Calculated properties

At the SevenNet-0 (machine-learned potential) level, Nb$_{3}$VPt$_{6}$Zn$_{2}$ in I4mm shows a bulk elastic modulus of 189 GPa.

According to SevenNet-0 (machine-learned potential), CuAuAgIn in P4$_{2}$/mmc has a bulk elastic modulus of 104 GPa.

At the PET-OMat-S+D3(BJ) (machine-learned potential) level, Na$_{4}$Ag$_{2}$Br$_{5}$Cl in Cmmm shows a bulk elastic modulus of 29 GPa.

At the r²SCAN level, Be$_{2}$SbN$_{3}$ in Cmc2$_{1}$ shows a bulk elastic modulus of 174 GPa.

According to GGA-PBEsol, NaLiGa$_{2}$Te$_{4}$ in I-4 has a bulk elastic modulus of 26 GPa.

At the GGA-PBEsol level, NaInSnF$_{6}$ in P312 shows a bulk elastic modulus of 23 GPa.

At the r²SCAN level, Hf$_{2}$MoRu in P4/mmm shows a bulk elastic modulus of 188 GPa.

At the PET-OMat-S+D3(BJ) (machine-learned potential) level, Cd$_{3}$Mn$_{2}$SeTe$_{4}$ in I-4m2 (remark: not the ground state) shows a bulk elastic modulus of 42 GPa.

According to PET-MAD-S 1.6+D3(BJ) (machine-learned potential), In$_{3}$Ga$_{2}$Al$_{2}$Sb$_{7}$ in I-4m2 has a bulk elastic modulus of 48 GPa.

According to r²SCAN, LaInGaAl$_{2}$ in Cmcm has a bulk elastic modulus of 69 GPa.

According to GGA-PBEsol, Ca$_{2}$CuSi in Amm2 has a bulk elastic modulus of 47 GPa.

At the HSE level, RbCa$_{2}$TaO$_{5}$ in Immm shows a bulk elastic modulus of 117 GPa.

According to PET-MAD-S 1.6 (machine-learned potential), Hf$_{6}$CuAg$_{5}$ in Cmm2 has a bulk elastic modulus of 116 GPa.

At the GGA-PBEsol level, VRh2Ni in P4/mmm shows a bulk elastic modulus of 270 GPa.

According to r²SCAN, CoCuAl$_{2}$ in Imm2 has a bulk elastic modulus of 161 GPa.

At the GGA-PBEsol level, Ta$_{4}$GeSi$_{7}$ in Pmm2 shows a bulk elastic modulus of 189 GPa.